First-principles data

Task: estimate the r²SCAN result for Mg at the Σ13 (431)[-111] symmetric tilt grain boundary in fcc Cu (substituting on the most open Cu site, one solute atom per 0.98 nm²) (remark: this method missed its lab check).
Answer: solute segregation energy, referenced to a substitutional site in bulk Cu (negative values favour segregation) -0.76 eV